Q³ α-cristobalite SiO$_{2}$(101) surface (4.9 SiOH nm⁻²), band of the O-H stretch of hydrogen-bonded OH bonded to Si (one mode per cell) at the reacting site after the step O-HfCl(OH)2* + H2O → O-Hf(OH)3* + HCl (earlier: HfCl4 binds at O-H and loses Cl as HCl, then H2O replaces the grafted group's Cl with OH, releasing HCl (twice)), 1.6 nm² supercell by DFT-PBEsol (remark: not checked against measurements; the product may have lower forms; rough, from few k-points) → infrared intensity (per cell, summed over both in-plane directions) 1800 km/mol